LDA gives the (10-10) surface of ScCu3Ga2 (P63/mmc) (10.7 Å film) a density of states within about 0.2 eV of the Fermi energy of 0.486 states/eV per atom.

BLYP predicts that the YAsO(100) surface (Imm2, no. 44) (slab thickness = 5.9 Å) (remark: doubtful: the cell's symmetry or starting geometry may have kept it from a lower structure) has a density of states within about 0.2 eV of the Fermi energy of 0.296 states/eV per atom.

r2SCAN gives the (11-20) surface of TiPdGe (P-6m2) (8.5 Å film) a density of states within about 0.2 eV of the Fermi energy of 0.689 states/eV per atom.

HISS gives Ag8Sn (I4/mmm) (remark: doubtful) a density of states within about 0.2 eV of the Fermi energy of 0.187 states/eV per atom.